First-principles data

Compound & Space group & System & Theory & Remark & Result \\
\hline
Ga$_{4}$NPAs$_{2}$ & No. 25 & phosphorus-site sulfur, 1 out of 4 & r²SCAN+SOC & - & density of states within about 0.4 eV of the Fermi level 0.092 states/eV per atom \\
ScFeCo$_{2}$Sb$_{2}$ & No. 31 & - & DFT (LDA) & - & density of states within about 0.4 eV of the Fermi level 0.550 states/eV per atom; spin polarisation near the Fermi level 30.52 %; largest spin moment on one atom 2.534 μB \\
LaYCu$_{2}$ & No. 225 & copper-site cobalt, 1 out of 16 & AM05 & - & density of states within about 0.4 eV of the Fermi level 0.877 states/eV per atom \\
AuAgIn & No. 107 & indium-site magnesium, 20% Mg doping & HSE03 & - & density of states within about 0.4 eV of the Fermi level 0.262 states/eV per atom \\
Rh$_2$UB$_2$C & Fmmm & - & DFT-PBEsol & - & density of states within about 0.4 eV of the Fermi level 1.058 states/eV per atom; spin polarisation near the Fermi level 57.55 %; shear modulus (Hill average) 65.13 GPa; Young's modulus (Hill average) 179.4 GPa; largest spin moment on one atom 1.535 μB; Poisson's ratio (Hill average) 0.378 \\
CoAg$_{2}$Cu & No. 25 & - & r²SCAN+rVV10 & doubtful: the cells may be in different spin or electronic states, so their differences needn't come from the stated change & density of states within about 0.4 eV of the Fermi level 0.463 states/eV per atom; spin polarisation near the Fermi level -37.59 % \\
La3Au8Al3 & P-1 & neutral Au vacancy (site 3 of 4), 28-atom cell & DFT-PBEsol & - & density of states within about 0.4 eV of the Fermi level 0.551 states/eV per atom \\
zirconium monotelluride & No. 187 & zirconium-site tungsten, 1 out of 18 & rev-vdW-DF2 & - & density of states within about 0.4 eV of the Fermi level 0.400 states/eV per atom \\
Ag$_{5}$In$_{3}$ & No. 156 & - & WC & - & density of states within about 0.4 eV of the Fermi level 0.326 states/eV per atom \\
ZrNbSn$_{2}$S$_{8}$ & No. 6 & tin-site bismuth (site 2 of 2), 1 out of 8 & r²SCAN+D3(BJ) & - & density of states within about 0.4 eV of the Fermi level 0.186 states/eV per atom \\
TiNbW4N6 & Pmm2 & neutral W vacancy (site 1 of 2), 48-atom cell & DFT-r2SCAN & - & density of states within about 0.4 eV of the Fermi level 0.296 states/eV per atom \\
ordered Mg$_{0.625}$Zn$_{0.375}$ & No. 193 & - & HSE12 & - & density of states within about 0.4 eV of the Fermi level 0.283 states/eV per atom \\
Ba$_{2}$IrO$_{6}$ & No. 186 & neutral iridium vacancy, periodic cell with 54 atoms & DFT-PBEsol & - & density of states within about 0.4 eV of the Fermi level 0.526 states/eV per atom \\
Fe$_{7}$PtNi$_{6}$ & No. 123 & iron-site cobalt (site 1 of 4), 14.3% Co doping & DFT-PBEsol & - & density of states within about 0.4 eV of the Fermi level 0.860 states/eV per atom; spin polarisation near the Fermi level -42.12 %; net spin moment of the cell 21.62 μB; largest spin moment on one atom 2.643 μB \\
Sc2ZnAl2 & P4/mbm & Ga substituting for Al, 1 in 16 & DFT (LDA) & - & density of states within about 0.4 eV of the Fermi level 0.548 states/eV per atom \\
Co$_{3}$Si & No. 194 & cobalt-site antimony, 1 out of 18 & DFT-PBEsol & - & density of states within about 0.4 eV of the Fermi level 1.262 states/eV per atom \\
CaCo2B2N & I4/mmm & Se substituting for N, 1 in 5 & AM05 & - & density of states within about 0.4 eV of the Fermi level 0.743 states/eV per atom; spin polarisation near the Fermi level -3.69 %; net spin moment of the cell 0.306 μB; largest spin moment on one atom 0.075 μB \\
Na$_{2}$MgIrO$_{4}$ & No. 10 & oxygen-site nitrogen (6-fold site), 12.5% N doping & DFT-r2SCAN & - & density of states within about 0.4 eV of the Fermi level 0.232 states/eV per atom; spin polarisation near the Fermi level -22.27 %; net spin moment of the cell 2.8 μB; largest spin moment on one atom 0.705 μB \\
ScPd2Ga & Fm-3m & Pb substituting for Ga, 25% Pb & OFR2 & - & density of states within about 0.4 eV of the Fermi level 0.500 states/eV per atom \\
Ru2Si & Pnma & Pb substituting for Ru (site 1 of 2), 12.5% Pb & DFT-PBEsol & - & density of states within about 0.4 eV of the Fermi level 0.666 states/eV per atom \\
TiRu$_{6}$Al$_{5}$ & No. 139 & neutral ruthenium vacancy (next to 8 Al), periodic cell with 24 atoms & DFT-PBEsol & - & density of states within about 0.4 eV of the Fermi level 0.690 states/eV per atom \\
Ba$_{3}$In$_{5}$ & No. 194 & neutral indium-on-barium antisite (18-fold site), periodic cell with 32 atoms & DFT-r2SCAN & - & density of states within about 0.4 eV of the Fermi level 0.517 states/eV per atom \\
Ba$_{2}$CaAu & No. 123 & - & DFT-HSE06 & - & density of states within about 0.4 eV of the Fermi level 0.864 states/eV per atom \\
A15 V$_{3}$Sn & - & vanadium-site indium, 1 out of 24 & r²SCAN+SOC & - & density of states within about 0.4 eV of the Fermi level 0.984 states/eV per atom \\
Nb$_{2}$TiC$_{3}$ & No. 12 & carbon-site nitrogen (site 1 of 2), 1 out of 18 & DFT-r2SCAN & - & density of states within about 0.4 eV of the Fermi level 0.315 states/eV per atom \\
Y3AsS2 & Immm & neutral B interstitial, 30-atom cell & DFT-HSE06 & - & density of states within about 0.4 eV of the Fermi level 0.303 states/eV per atom \\
Au$_{3}$Cu$_{13}$ & No. 38 & gold-site silver (next to 2 Au and 10 Cu), 1 out of 6 & SOGGA & - & density of states within about 0.4 eV of the Fermi level 0.293 states/eV per atom \\
Sc$_{4}$Hf$_{5}$ZrCo$_{4}$ & No. 1 & - & HSE12 & - & density of states within about 0.4 eV of the Fermi level 0.707 states/eV per atom \\
HfZrSbAs & P63mc & - & BEEF-vdW & - & density of states within about 0.4 eV of the Fermi level 0.319 states/eV per atom \\
TiTaAlC & No. 187 & titanium-site vanadium, 1 out of 8 & DFT-HSE06 & - & density of states within about 0.4 eV of the Fermi level 0.269 states/eV per atom \\
Zr$_{2}$V$_{3}$Ir & No. 166 & - & AM05 & - & density of states within about 0.4 eV of the Fermi level 0.895 states/eV per atom \\
CaSb3 & C2/m & neutral O interstitial, 32-atom cell & HISS & doubtful: the cells may differ in a second way, such as a distortion that only some of them made, so their differences needn't come from the stated change & density of states within about 0.4 eV of the Fermi level 0.058 states/eV per atom \\